bond-breaking step C2H4* → CH2CH* + hydrogen adatom on ruthenium (0001) with a preadsorbed CH density of 9.8 nm⁻², 1.02 nm² of surface per periodic cell; optB88-vdW//rev-vdW-DF2 (remark: the same calculation in rev-vdW-DF2 missed its lab check on clean surfaces' barriers; any barrier to entering the layer is left out); apparent activation barrier, referenced to the gas-phase reactant: -0.35 eV